{"formula": "Al on Ga's site with added H near the interface of amorphous SiO2 on amorphous InGaZnO4 (model 2)", "case": "4.1 Å into the a-InGaZnO4 from interface 1", "xc": "r²SCAN", "remark": "one site in one model; not checked against measurements", "energy required to remove the H atom to a free atom, with the Fermi level at the VBM of amorphous InGaZnO4 [eV]": 4.55, "binding energy of H relative to a free H atom (positive if bound), Fermi level at midgap of amorphous InGaZnO4 [eV]": 3.80, "energy released on binding a free H atom, with the Fermi level at the conduction-band minimum of amorphous InGaZnO4 [eV]": 3.04}